First-principles data

r2SCAN+rVV10 run on amorphous Sb19Ge8S55Te18 (remark: a learned potential made the glass) finished: mass density (ρ) = 3.97 g cm⁻³
r2SCAN+rVV10 run on amorphous Hf64Si24Ta12 oxide (remark: a learned potential made the glass) finished: mass density (ρ) = 7.529 g cm⁻³, elastic modulus (E) = 121.312 GPa, average number of nearest neighbors per cation = 5.690, average nearest-neighbor bond length = 2.010 Å, formation energy relative to the pure elements = -3.431 eV per atom